Within optB88-vdW, the (100) surface of cobalt palladium germanide CoPdGe in P4/nmm (8.9 Å film) is found to have a work function φ of 4.66 eV.

Within PW91, the (100) surface of lithium nickel palladium arsenide Li4NiPdAs4 in C2/m (18.9 Å film) is found to have a work function φ of 3.36 eV.

The (100) surface of Sr-Ag-Sn compound SrAg2Sn2 in I4/mmm (9.2 Å film) was studied in DFT-PBE, where its work function φ equals 3.86 eV.

Within DFT-PBEsol, the (11-20) surface of vanadium rhenium boride VReB4 in P-6m2 (4.3 Å film) is found to have a work function φ of 4.78 eV.

The (110) surface of hafnium titanium nitride HfTi2N3 in I4/mmm (8.7 Å film) was studied in DFT-PBE, where its work function φ equals 2.38 eV.

A (110) film of CoNiAl2 (about 10 Å thick, with Mn for the outermost Al) was studied in DFT-PBEsol, where its work function φ equals 4.48 eV.

A (0001) film of Mn-Sn compound Mn3Sn (about 8 Å thick) was studied in vdW-DF-C09, where its work function φ equals 4.39 eV.

Within PBEsol+D3, the (100) surface of CaBe2Ge2 in P4/nmm (8.1 Å film) is found to have a work function φ of 4.04 eV.

The (110) surface of lanthanum antimonide LaSb2 in Cmce (9.0 Å film) was studied in PBE+D3(BJ) (remark: doubtful), where its work function φ equals 3.24 eV.

Within DFT-PBE, the (11-20) surface of TiCrC2 in R-3m (4.4 Å film) (remark: doubtful) is found to have a work function φ of 4.01 eV.

The (010) surface of HfZrTiN3 in Imm2 (8.9 Å film) was studied in DFT-PBEsol, where its work function φ equals 2.40 eV.

Within DFT-PBEsol, the (100) surface of tantalum tungsten nitride TaWN2 in Imm2 (4.3 Å film) is found to have a work function φ of 4.13 eV.